Computed values

With PBEsol on HSE06 geometries, we obtain for the H<sub>i</sub>–Fe<sub>i</sub> pair in diamond cubic elemental silicon (Fd-3m, no. 227) (charge +2, spin 3/2, about Cs symmetry, nucleus: Si with 4 Si at 2.35 to 2.39 Å and 1 Fe at 2.81 Å, 2.81 Å from the atom with the most spin) a spin-up minus spin-down electron count in the atom's Voronoi cell of 0.004 electrons.